{"formula": "orthorhombic Ni3VP3", "sg": "Pnma", "xc": "r²SCAN+rVV10", "mass per unit volume [g cm⁻³]": 6.26, "cohesive energy [eV atom⁻¹]": 4.92, "electronic DOS g(E_F) [per eV per atom]": 0.344}
{"formula": "Tb6CrSbTe", "sg": "P-6", "xc": "r²SCAN", "mass per unit volume [g cm⁻³]": 8.18, "energy above the lowest-energy combination of other phases [meV atom⁻¹]": 16, "electronic DOS g(E_F) [per eV per atom]": 0.39}
{"formula": "kappa-gallium oxide", "sg": "Pna21", "case": "no spin", "xc": "r²SCAN", "mass per unit volume [g cm⁻³]": 6.13, "cohesive energy [eV atom⁻¹]": 4.91, "experimental value": "Ga2O3 (corundum, R-3c): density = 6.44 g/cm³ (calculated from unit cell); Ga2O3 (β, monoclinic, C2/m): cohesive energy = 4.9031 eV per atom (0 K)"}
{"formula": "monoclinic YSr4CsAs4", "sg": "Cm", "case": "no spin", "xc": "r²SCAN", "mass per unit volume [g cm⁻³]": 4.05, "cohesive energy [eV atom⁻¹]": 3.56}
{"formula": "monoclinic Ta3TiC", "sg": "P21/m", "xc": "r²SCAN", "mass per unit volume [g cm⁻³]": 12.88, "energy above the lowest-energy combination of other phases [meV atom⁻¹]": 116, "cohesive energy [eV atom⁻¹]": 7.56, "electronic DOS g(E_F) [per eV per atom]": 0.72}
{"formula": "cubic Ti4As3", "sg": "I-43d", "xc": "r²SCAN", "mass per unit volume [g cm⁻³]": 6.15, "energy above the lowest-energy combination of other phases [meV atom⁻¹]": 39, "cohesive energy [eV atom⁻¹]": 4.90, "electronic DOS g(E_F) [per eV per atom]": 0.84}
{"formula": "monoclinic BiBaSbSe2", "sg": "P21/m", "case": "no spin", "xc": "r²SCAN", "mass per unit volume [g cm⁻³]": 6.20, "cohesive energy [eV atom⁻¹]": 3.47, "electronic DOS g(E_F) [per eV per atom]": 0.023}
{"formula": "orthorhombic GaCoSb2", "sg": "Cmce", "xc": "r²SCAN+rVV10", "mass per unit volume [g cm⁻³]": 7.90, "energy above the lowest-energy combination of other phases [meV atom⁻¹]": 245, "cohesive energy [eV atom⁻¹]": 3.34, "electronic DOS g(E_F) [per eV per atom]": 0.56}
{"formula": "tetragonal RuTiO4", "sg": "I41md", "xc": "r²SCAN", "mass per unit volume [g cm⁻³]": 5.59, "cohesive energy [eV atom⁻¹]": 5.94, "electronic DOS g(E_F) [per eV per atom]": 0.083}
{"formula": "rhombohedral AlC", "sg": "R-3m", "xc": "r²SCAN+rVV10", "mass per unit volume [g cm⁻³]": 2.83, "energy above the lowest-energy combination of other phases [meV atom⁻¹]": 70, "cohesive energy [eV atom⁻¹]": 5.85}
{"formula": "Lu2Pd3S6", "sg": "Im-3m", "xc": "rev-vdW-DF2", "mass per unit volume [g cm⁻³]": 5.04, "energy above the lowest-energy combination of other phases [meV atom⁻¹]": 93}
{"formula": "Cr2SnO5", "sg": "C2/c", "xc": "r²SCAN+U+rVV10", "mass per unit volume [g cm⁻³]": 5.99, "energy above the lowest-energy combination of other phases [meV atom⁻¹]": 14}